Al2 Ga1 In3 Sb6 (space group P3m1), -1% biaxial strain in the (11-20) plane by PBEsol → a-axis length 4.444 Å, unit cell dimension c 21.67 Å, calculated density 5.323 g/cm^3, mean nearest-neighbor separation 2.690 Å, smallest first-neighbour distance of aluminum 2.639 Å, longest center-to-vertex distance in the Al coordination polyhedron 2.704 Å
Al1 As1 Ga1 Sb1 (space group P3m1), -1% uniaxial strain along [1-100] by r2SCAN → energy relative to the unstrained structure 0.820 meV atom⁻¹, axial stress under uniaxial loading (tensile positive) -1.017 GPa
Ag6 Si1 Zn1 (space group Pmm2), +0.75% biaxial strain in the (001) plane by PBE → computed energy band gap 0.00 eV
Ba1 O4 Os1 Sr1 (space group I4mm) by r2SCAN → DOS within ~0.2 eV of E_F 0.424 states/eV per atom